First-principles data

formula & space group & case & functional & remark & result \\
\hline
MgCd6ZnSe8 & P-42m & S substituting for Se (next to 3 Cd and 1 Mg), 1 in 16 & GGA-PBEsol & - & substitution energy E_sub -0.19 eV \\
CoCu₂Al₄ & - & slab model of the (100) surface, about 12 Å thick (on the ordered crystal's own axes), with Mg for the outermost Al & HSE06 hybrid DFT & - & DOS near E_F (about ±0.2 eV) 0.355 states/eV per atom \\
Rh2Ni3 & R-3m & - & r2SCAN meta-GGA & doubtful & average volume per atom 12.1 A^3/atom \\
B₇P₃As₂Sb₂ & R3m & - & r2SCAN meta-GGA & - & cell parameter a 3.411 Å; unit cell dimension c 58.55 Å \\